Simulation summary

1. Sc3As2 [Pnma], neutral As vacancy (8-fold site), 40-atom cell: DFT-PBEsol DOS within ~0.4 eV of EF 0.868 states/eV per atom
2. PdNi2 (10-10) surface [P-3m1], 6.7 Å film: DFT-HSE06 vacuum work function 4.38 eV
3. Pt4Cu3 [I4/mmm], Ga substitutional on Pt (site 1 of 2), 1 in 20: DFT-HSE06 DOS within ~0.4 eV of EF 0.482 states/eV per atom
4. Ba2Pt6GeAs [R-3m]: DFT-PBEsol DOS within ~0.2 eV of EF 0.424 states/eV per atom, Hill shear modulus 30.55 GPa, Young's modulus (Voigt–Reuss–Hill average) 84.55 GPa, elastic tensor component C11 184.3 GPa, elastic tensor component C12 96.57 GPa, elastic tensor component C13 93.54 GPa
5. Co2AgCu [I4/mmm]: DFT-HSE06 theoretical band gap 0.00 eV
6. C15 LaPt2 [Fd-3m], Au substitutional on Pt, 1 in 16: DFT-PBEsol substitution energy 0.85 eV
7. Ti2MoAl3 [Cmmm]: v2-sregTM DOS within ~0.2 eV of EF 0.695 states/eV per atom
8. In2FeCo9N3 [P-3m1]: PBEsol+DMFT largest paramagnetic-state d-shell local moment at long times 2.933 μB, largest instantaneous d-electron local moment 3.046 μB
9. WSnS4 [Cm], nanosheet, 1 layer: DFT-r2SCAN vacuum work function 6.04 eV
10. CsSnSb [C2/m], neutral vacant Cs site, 36-atom cell: DFT-r2SCAN average outward movement of the atoms coordinating the defect site 0.016 Å, largest atomic shift in the host crystal 0.203 Å
11. Ti3Ga [Pm-3n]: DFT-r2SCAN lattice parameter a 5.054 Å
12. Zr4TaNbSi4 [P4/m]: DFT-r2SCAN transverse sound velocity vt of the polycrystalline aggregate 4.007 km/s, Debye temperature from elastic wave velocities 506.5 K
13. CsTe [Pbam], Bi substitutional on Te, 1 in 16: DFT-PBEsol substitution energy 1.10 eV
14. Th2Al2C3 (010) surface [Pnnm], 5.8 Å film: DFT-r2SCAN avg. NN distance rNN 2.019 Å, film thickness measured between the outermost atomic centers 3.131 Å, shortest interatomic distance d_min 1.865 Å
15. Fe2IrRh6 [C2/m]: DFT-PBEsol lattice parameter a 13.76 Å, unit-cell edge length b 2.673 Å, lattice parameter c 7.135 Å, density ρ 12.91 g/cm^3, avg. NN distance rNN 2.609 Å, conventional-cell β 115.5 deg
16. Ga8Se3S5 [P3m1], neutral vacant Se site (site 2 of 3), 48-atom cell, from the pure elements: r²SCAN+rVV10 (remark: doubtful: it includes the strain energy of another functional's geometry) formation energy 2.80 eV
17. Cd2HgSSe2 (100) surface [I-4m2], 8.5 Å film: DFT-HSE06 theoretical band gap 1.82 eV
18. Ba4Ir2O9 [P-3m1]: MACE-MPA-0 (machine-learned potential) V/N 17.0 A^3/atom
19. CsCaMnCl6 [C2]: PBEsol+SOC net spin moment 0.44 Bohr magnetons per atom
20. NbWS4 [P1], neutral H in an interstitial position, 36-atom cell: r²SCAN+D3(BJ) DOS within ~0.4 eV of EF 0.359 states/eV per atom
21. V3Pd2 [I4/mmm], Ti substitutional on vanadium (13-fold site), 1 in 15: PET-MAD-S 1.6 (machine-learned potential) substitution energy -0.45 eV
22. HfSSe [C2/c], nanosheet, 1 layer: rMS-RPBEl electron affinity (EA) 4.84 eV
23. Zr5AlSn2 [C2/c]: DFT-HSE06 DOS within ~0.4 eV of EF 0.716 states/eV per atom
24. Hg2Zn3S5 (100) surface [Imm2], 7.8 Å film: HISS+SOC electron affinity (EA) 3.92 eV
25. D019 WIr3, Y substitutional on W, 1 in 6: r²SCAN+SOC DOS within ~0.4 eV of EF 0.458 states/eV per atom
26. La6GeTe5 [C2/m]: vdW-DF theoretical band gap 0.00 eV
27. HfTiTe4 [P2/m], sheet, 1 layer: r²SCAN+D3(BJ) theoretical band gap 0.00 eV
28. Cu3SbTe4 [I-42m], neutral Cu-on-Sb antisite defect, 40-atom cell: DFT-r2SCAN DOS within ~0.4 eV of EF 0.445 states/eV per atom
29. BaSrLaTaO6 [Cm]: DFT-r2SCAN me* 0.90 m0
30. TiRh2Al3 (110) surface [P4/mmm], 8.3 Å film: r²SCAN+SOC vacuum work function 4.52 eV
31. Pb2ZrTiO6 [Cm], N substitutional on O (next to 2 Zr), 1 in 18: DFT-HSE06 substitution energy 5.25 eV
32. PtNi2Cu3 (0001) surface [R-3m], 18.8 Å film: DFT-r2SCAN vacuum work function 5.01 eV